Simulation summary

| Formula | Symmetry | Theory | Transparency bandwidth above the lowest plasmon energy [eV] | Hyperbolic bandwidth [eV] | Chroma √(a*² + b*²) | L* colour parameter | a* (CIE 1976 L*a*b*) | CIELAB yellow-blue coordinate b* |
|---|---|---|---|---|---|---|---|---|
| trigonal NbHg<sub>2</sub>AgF<sub>6</sub> | P-31m, No. 162 | r2SCAN | 0.38 | 1.62 | 4 | 73 | 1 | 4 |